MnNNb (#129)
functional: r2SCAN
magnetic moment: 0.0 μB/atom

IrNaO6Ru (#149)
functional: HSE06
calculated band-gap energy: 1.6 eV